First-principles data

[HSE06] monoclinic ZrO2 (space group P21/c): lattice thermal conductivity along the most conductive direction at room temperature from the Boltzmann transport equation with HSE06 = 10.76 W/mK
[HSE06] Ca4F6O (space group P42/nmc), temperature: 300: lattice thermal conductivity along the most conductive direction at room temperature from the Boltzmann transport equation with HSE06 = 4.65 W/mK, isotopically pure mean κ_L at room temperature (HSE06, BTE) = 4.60 W/mK, τ_4ph⁻¹/τ_tot⁻¹ for heat-carrying phonons at room temperature (HSE06, Boltzmann equation) = 9.9 %, thermal-conductivity-weighted median phonon mean free path at room temperature from HSE06 BTE calculations = 16.6 nm, lattice thermal conductivity κ_a at room temperature (Boltzmann transport, HSE06 hybrid functional) = 4.65 W/mK, b-axis lattice thermal conductivity at room temperature (HSE06, phonon BTE) = 4.65 W/mK
[HSE06] GaZrSe (space group P4/nmm), temperature: 300, grain: 1 (remark: without scattering by electrons; metallic, and in good metals electrons carry most of the heat; the lattice part leaves out scattering by electrons, so may be too high): lattice thermal conductivity along the most conductive direction at room temperature from the Boltzmann transport equation with HSE06 = 13.82 W/mK, isotopically pure mean κ_L at room temperature (HSE06, BTE) = 11.70 W/mK, lattice thermal conductivity κ_a at room temperature (Boltzmann transport, HSE06 hybrid functional) = 13.82 W/mK, b-axis lattice thermal conductivity at room temperature (HSE06, phonon BTE) = 13.82 W/mK, HSE06 lattice thermal conductivity κ_lat in the c direction at room temperature from the phonon Boltzmann equation = 5.17 W/mK
[HSE06] InMg2N4Sb (space group Pc), temperature: 300: lattice thermal conductivity along the most conductive direction at room temperature from the Boltzmann transport equation with HSE06 = 43.19 W/mK, isotopically pure mean κ_L at room temperature (HSE06, BTE) = 39.83 W/mK, τ_4ph⁻¹/τ_tot⁻¹ for heat-carrying phonons at room temperature (HSE06, Boltzmann equation) = 2.7 %, thermal-conductivity-weighted median phonon mean free path at room temperature from HSE06 BTE calculations = 332.3 nm, lattice thermal conductivity κ_a at room temperature (Boltzmann transport, HSE06 hybrid functional) = 35.36 W/mK, b-axis lattice thermal conductivity at room temperature (HSE06, phonon BTE) = 39.03 W/mK
[HSE06] MoO6Sc2 (space group P42/mnm): lattice thermal conductivity along the most conductive direction at room temperature from the Boltzmann transport equation with HSE06 = 5.21 W/mK, increase in lattice thermal conductivity on isotopic purification at room temperature (HSE06) = 0.45 %
[HSE06] As2Rh (space group P21/c): lattice thermal conductivity along the most conductive direction at room temperature from the Boltzmann transport equation with HSE06 = 35.93 W/mK
[HSE06] orthorhombic CaO3Sn: lattice thermal conductivity along the most conductive direction at room temperature from the Boltzmann transport equation with HSE06 = 6.93 W/mK
[HSE06] AlPSeZn (space group R3m): lattice thermal conductivity along the most conductive direction at room temperature from the Boltzmann transport equation with HSE06 = 26.61 W/mK
[HSE06] Ga2SSi (space group I-42d): lattice thermal conductivity along the most conductive direction at room temperature from the Boltzmann transport equation with HSE06 = 12.44 W/mK
[HSE06] CuHo2KSe4 (space group Cmcm): lattice thermal conductivity along the most conductive direction at room temperature from the Boltzmann transport equation with HSE06 = 2.57 W/mK
[HSE06] As4BeGe2Zn (space group I-42m): lattice thermal conductivity along the most conductive direction at room temperature from the Boltzmann transport equation with HSE06 = 32.39 W/mK
[HSE06] BiNa3O4 (space group P2/c): lattice thermal conductivity along the most conductive direction at room temperature from the Boltzmann transport equation with HSE06 = 3.01 W/mK
[HSE06] PbZn2SiN4 (space group Pmn21): lattice thermal conductivity along the most conductive direction at room temperature from the Boltzmann transport equation with HSE06 = 32.62 W/mK
[HSE06] dolomite (C2CaMgO6), temperature: 300: lattice thermal conductivity along the most conductive direction at room temperature from the Boltzmann transport equation with HSE06 = 7.38 W/mK, isotopically pure mean κ_L at room temperature (HSE06, BTE) = 7.03 W/mK, τ_4ph⁻¹/τ_tot⁻¹ for heat-carrying phonons at room temperature (HSE06, Boltzmann equation) = 14.5 %, thermal-conductivity-weighted median phonon mean free path at room temperature from HSE06 BTE calculations = 16.1 nm, lattice thermal conductivity κ_a at room temperature (Boltzmann transport, HSE06 hybrid functional) = 7.38 W/mK, b-axis lattice thermal conductivity at room temperature (HSE06, phonon BTE) = 7.38 W/mK; vs experiment: thermal conductivity = 4.7 W/(m K) (dolomite, single crystal, in the basal plane, 298 K)
[HSE06] Ca6HfO8 (space group Fm-3m): lattice thermal conductivity along the most conductive direction at room temperature from the Boltzmann transport equation with HSE06 = 6.86 W/mK
[HSE06] BeN4Si2Zn (space group Pc), temperature: 300, grain: 20: lattice thermal conductivity along the most conductive direction at room temperature from the Boltzmann transport equation with HSE06 = 41.53 W/mK, isotopically pure mean κ_L at room temperature (HSE06, BTE) = 38.92 W/mK, τ_4ph⁻¹/τ_tot⁻¹ for heat-carrying phonons at room temperature (HSE06, Boltzmann equation) = 1.7 %, thermal-conductivity-weighted median phonon mean free path at room temperature from HSE06 BTE calculations = 262.8 nm, lattice thermal conductivity κ_a at room temperature (Boltzmann transport, HSE06 hybrid functional) = 41.18 W/mK, b-axis lattice thermal conductivity at room temperature (HSE06, phonon BTE) = 37.08 W/mK
[HSE06] TlAgCdTe3 (space group Cm), temperature: 300: lattice thermal conductivity along the most conductive direction at room temperature from the Boltzmann transport equation with HSE06 = 2.24 W/mK, isotopically pure mean κ_L at room temperature (HSE06, BTE) = 2.07 W/mK, τ_4ph⁻¹/τ_tot⁻¹ for heat-carrying phonons at room temperature (HSE06, Boltzmann equation) = 27.0 %, thermal-conductivity-weighted median phonon mean free path at room temperature from HSE06 BTE calculations = 96.6 nm, lattice thermal conductivity κ_a at room temperature (Boltzmann transport, HSE06 hybrid functional) = 2.01 W/mK, b-axis lattice thermal conductivity at room temperature (HSE06, phonon BTE) = 2.24 W/mK
[HSE06] BaO5Sn2 (space group Pbam): lattice thermal conductivity along the most conductive direction at room temperature from the Boltzmann transport equation with HSE06 = 9.42 W/mK
[HSE06] O12Y4Zr3 (space group P-1): lattice thermal conductivity along the most conductive direction at room temperature from the Boltzmann transport equation with HSE06 = 3.52 W/mK
[HSE06] chalcopyrite GeP2Zn (space group I-42d): lattice thermal conductivity along the most conductive direction at room temperature from the Boltzmann transport equation with HSE06 = 41.92 W/mK
[HSE06] Ca4Sb2O9 (space group P-3c1): lattice thermal conductivity along the most conductive direction at room temperature from the Boltzmann transport equation with HSE06 = 5.13 W/mK
[HSE06] AsOSbSr4 (space group I4mm): lattice thermal conductivity along the most conductive direction at room temperature from the Boltzmann transport equation with HSE06 = 2.11 W/mK
[HSE06] GaAlSb2 (space group P-4m2), temperature: 300, grain: 20: lattice thermal conductivity along the most conductive direction at room temperature from the Boltzmann transport equation with HSE06 = 47.16 W/mK, isotopically pure mean κ_L at room temperature (HSE06, BTE) = 46.78 W/mK, τ_4ph⁻¹/τ_tot⁻¹ for heat-carrying phonons at room temperature (HSE06, Boltzmann equation) = 18.6 %, thermal-conductivity-weighted median phonon mean free path at room temperature from HSE06 BTE calculations = 1267.1 nm, lattice thermal conductivity κ_a at room temperature (Boltzmann transport, HSE06 hybrid functional) = 47.16 W/mK, b-axis lattice thermal conductivity at room temperature (HSE06, phonon BTE) = 47.16 W/mK
[HSE06] Al2SiTe (space group I-42d), temperature: 300: lattice thermal conductivity along the most conductive direction at room temperature from the Boltzmann transport equation with HSE06 = 16.40 W/mK, isotopically pure mean κ_L at room temperature (HSE06, BTE) = 16.72 W/mK, τ_4ph⁻¹/τ_tot⁻¹ for heat-carrying phonons at room temperature (HSE06, Boltzmann equation) = 8.1 %, thermal-conductivity-weighted median phonon mean free path at room temperature from HSE06 BTE calculations = 191.5 nm, lattice thermal conductivity κ_a at room temperature (Boltzmann transport, HSE06 hybrid functional) = 16.40 W/mK, b-axis lattice thermal conductivity at room temperature (HSE06, phonon BTE) = 16.40 W/mK